Computed values

DFT-r2SCAN run on Zr2NiIr3 in #166 (remark: doubtful: the cell and its end members may not have kept one structure) finished: ZrNi2–ZrIr2 mixing energy (Fd-3m endmembers as reference) = -76.69 meV/atom